Simulation summary

At the PBEsol level, tetragonal MnCo2Ni (space group P4/mmm) shows a ΔE_f of 0.02 eV/atom.
At the PBEsol level, monoclinic KAgHgS2 (space group C2/m) shows a cell volume per atom of 26.3 Å³/atom.
At the PBEsol level, K2CaTiSe4 (space group P2/m) shows a cell volume per atom of 26.0 Å³/atom.
At the MACE-MPA-0 (machine-learned potential) level, triclinic C6H14AgN4O12 (space group P-1) (remark: doubtful: it includes the strain energy of another functional's geometry) shows a ΔE_f of -0.94 eV/atom.